Simulation summary

According to a tunnelling model on HSE06+SOC, Ga for Si in plane 2 (site 4, with 2 Ti and 4 Si as neighbours) at a contact of amorphous Ti0.50Si0.50 on Si, sample 9 has a log10 of the specific contact resistivity in Ω·cm² of -8.24.

At the r2SCAN (our DFT code, on VASP's structure) level, Sb substituting for Si in atomic layer 2 of the interface between amorphous Co0.50Si0.50 and Si (site 2, coordinated by 1 Co and 4 Si, sample 1) shows an E_seg (bulk → site) of -0.61 eV and an electron SBH shift of -0.170 eV.

At the HSE06+SOC level, the boron dopant replacing silicon at site 2 of atomic plane 3 (coordinated by 4 Si) at the interface between silicon and amorphous Ti0.50Si0.50, sample 22 shows an E_seg (bulk → site) of -0.63 eV and an electron SBH shift of 0.646 eV.

At the r2SCAN (our DFT code, free layers: 2, k points: 12, layers: 4) level, oxygen on a monolayer of Ru on Rh on Ru(0001) at +1% strain shows an E_ads(O) from 1/2 to 1 ML of -1.99 eV.